compound; space group; theory; result
Ti₂TaAl₅; Pmmm, no. 47; SCAN; density of states N(E) averaged over approximately EF ± 0.2 eV 0.372 states/eV per atom
MoFeCoSi; F-43m, no. 216; BEEF-vdW; "density of states N(E) averaged over approximately EF ± 0.2 eV 0.710 states/eV per atom; mean carrier speed at the Fermi energy 2.786 10⁵ m/s; spin polarization ratio near the Fermi energy 63.35 %; modulus of rigidity (Hill average) 75.68 GPa; Hill Young's modulus EH 204.7 GPa; stiffness matrix element C11 292.1 GPa"
Ta₃TiW₄; Cmmm, no. 65; DFT-r2SCAN; density of states N(E) averaged over approximately EF ± 0.2 eV 0.996 states/eV per atom
BaAl₂PtAu; I4mm, no. 107; DFT-PBEsol; "density of states N(E) averaged over approximately EF ± 0.2 eV 0.609 states/eV per atom; free-carrier plasma energy averaged over all directions 5.192 eV; basal-plane Drude plasma energy ħω_p 5.858 eV; c-axis Drude plasma frequency 3.499 eV; ⟨ρλ⟩ (orientational average) 11.53 10⁻¹⁶ Ω m²; ρλ figure of merit for basal-plane transport 9.207 10⁻¹⁶ Ω m²"